Na₄CdU₃N₈ (sodium cadmium uranium nitride) (R3̄m, rhombohedral), sodium-on-cadmium antisite, in equilibrium with the competing phases the host would decompose into by r2SCAN with HSE06 band edges -> formation energy E_f of the defect with charge 0 for a Fermi level at the top of the valence band 0.56 eV
Sc₂Fe₅C₄ (scandium iron carbide) (Fmmm, orthorhombic) by r2SCAN + spin-orbit coupling -> Sc orbital moment for magnetization along the b axis -0.007 Bohr magnetons
Ti₃AtCl₇ (P1, triclinic) by r2SCAN+U+rVV10 -> calculated minimum direct band gap 0.96 eV, calculated Eg (with SOC) 0.93 eV
Fe₂AlSi (iron aluminum silicide) (P4/mmm, tetragonal) by r2SCAN meta-GGA -> minimum Drude plasma frequency over polarization directions 4.80 eV, position of the lowest plasmon resonance 23.10 eV, width of the photon-energy range with hyperbolic dispersion 0.00 eV
MoN on β-Ga2O3(010) by r2SCAN meta-GGA -> energy per unit interface area 0.89 J m-2
orthorhombic distrontium germanide, conduction electrons by r2SCAN + spin-orbit coupling (remark: The undoped crystal's own electrons and holes change the coefficient by 10 μV/K or more up to 10¹⁹ per cm³ at 900 K, and the second set's often at heavier doping and lower temperature too. Those values hang on the gap, and on giving electrons and holes the same relaxation time. r2SCAN usually makes a gap too narrow) -> peak relaxation-time-normalized power factor at 300 K 7.2 ×10¹⁰ W/(m K² s)
Ca4Ir (I41/amd) by r2SCAN meta-GGA -> Ir-site Vzz -11.0 ×10²¹ V/m², EFG asymmetry parameter η at the Ir site 0.00
Ge(SeO₃)₂ (Pa3̄, cubic), manganese-for-germanium substitution, in the growth limit that most favours this defect by r2SCAN with HSE06 band edges (remark: further charges may be stable) -> formation energy with the Fermi level at midgap 0.12 eV
Rb₂CuPuBr₆ (rubidium copper plutonium bromide) (C2/m, monoclinic) by r2SCAN+rVV10 shifted to the HSE06 gap -> refractive index at 589 nm nearly normal to the bc plane 1.80, refractive index at 589 nm for light polarized along b 1.81, RI at 589 nm (9° from the c axis) 1.88
intermetallic YSc₂Au (Cmcm, orthorhombic), 197Au Mössbauer effect by r2SCAN meta-GGA -> Au Mössbauer ΔEQ 4.01 mm/s, Au-site Vzz 37.8 ×10²¹ V/m², EFG asymmetry parameter η at the Au site 0.04
Pd(SO₄)₂ (C2/m, monoclinic), hole-type charge carriers by HSE06 + spin-orbit coupling (remark: The holes are so heavy that they may hop rather than move in bands, which the calculation assumes) -> Seebeck coefficient α for a doping density of 1e+18/cm³ at 600 K 838 μV K⁻¹, Seebeck coefficient α for a doping density of 1e+19/cm³ at 600 K 640 μV K⁻¹, Seebeck coefficient α for a doping density of 1e+20/cm³ at 600 K 442 μV K⁻¹, Seebeck coefficient α for a doping density of 1e+21/cm³ at 600 K 248 μV K⁻¹
Sc₃Ga₅O₁₂ (scandium gallium oxide) (Ia3̄d, cubic), oxygen-site vacancy by r2SCAN with HSE06 band edges (remark: further charges may be stable) -> E_ZPL (hole capture, initial charge 0) 2.85 eV, relaxation energy E_rel (hole capture, initial charge 0) 1.24 eV, mean energy of the phonons coupled to hole capture by a centre of charge 0 49 meV, lower limit of the Huang-Rhys parameter for hole capture at q = 0 25.0, ΔEb (classical, nonradiative hole capture, q = 0) 0.53 eV, emission peak energy for radiative hole capture in charge state 0 1.62 eV